r2SCAN gives indium metal (I4/mmm, tetragonal) an elastic stiffness c44 of 8.29 GPa. Experimentally, it has a C44 of 6.6 GPa (tetragonal).